First-principles data

According to PET-OMat-S (machine-learned potential), As4Ga2SnZn (I-42m) has a stiffness matrix element C44 of 40.32 GPa, a Poisson's ratio (Voigt–Reuss–Hill average) of 0.260, a polycrystalline P-wave velocity of 4.334 km s⁻¹, a polycrystalline shear wave velocity of 2.470 km s⁻¹ and a Debye temperature from elastic constants of 279.2 K. According to PET-OMat-S (machine-learned potential), AuIn2Ni2 (P3m1) has a stiffness matrix element C44 of 30.30 GPa, a Poisson's ratio (Voigt–Reuss–Hill average) of 0.359, a polycrystalline P-wave velocity of 3.786 km s⁻¹, a polycrystalline shear wave velocity of 1.777 km s⁻¹ and a Debye temperature from elastic constants of 229.7 K. According to PBEsol, Sc7InN8 (P4/mmm) has a stiffness matrix element C44 of 155.4 GPa, a Poisson's ratio (Voigt–Reuss–Hill average) of 0.206, a polycrystalline P-wave velocity of 9.088 km s⁻¹, a polycrystalline shear wave velocity of 5.529 km s⁻¹ and a Debye temperature from elastic constants of 809.5 K. At the PET-MAD-S 1.6 (machine-learned potential) level, AlNbTi (P63/mmc) shows a stiffness matrix element C44 of 63.35 GPa, a Poisson's ratio (Voigt–Reuss–Hill average) of 0.256, a polycrystalline P-wave velocity of 6.551 km s⁻¹, a polycrystalline shear wave velocity of 3.750 km s⁻¹ and a Debye temperature from elastic constants of 484.5 K.